Calculated properties

compound	space group	case	method	remark	result
α-quartz SiO2	P3221	Ge on Si's site next to P on Si's site, charge 0, spin 1/2, about C1 symmetry, nucleus: O with 1 Si at 1.61 Å and 1 Ge at 1.83 Å, 1.83 Å from the atom with the most spin	r2SCAN on HSE06 geometries	this charge is never the stable one; the sign means little, as η is near 1	¹⁷O CQ -4.14 MHz
monoclinic HfO2	-	interstitial Ru atom (Ru_i), charge +2, spin 1, about Ci symmetry, nucleus: O with 1 Ru at 2.00 Å and 3 Hf at 2.18 to 2.21 Å, 2.0 Å from the atom with the most spin, mean of 2 alike	r2SCAN on HSE06 geometries	the ground state is unsure	¹⁷O CQ -3.24 MHz; spin density integrated over the atom's Voronoi cell 0.065 electrons